Cs2CaSe2 (Ibam)
functional: r²SCAN+SOC
electron effective mass: 0.33 m_e

CsNa2Bi (R-3m), neutral H in an interstitial position, pure-element reservoirs, 32-atom supercell
functional: r2SCAN
formation energy: 0.9 eV

Tl6SI4 (P4/mnc)
functional: HSE06+SOC
calculated widest gap near the Fermi level: 2.075 eV
calculated gap between filled and empty levels: 2.075 eV
expt.: band gap = 2.04 eV (direct)

Ba3O2 (I41md), (110) surface, 10.9 Å film
functional: r2SCAN
density of states within about 0.2 eV of the Fermi level: 0.503 states/eV per atom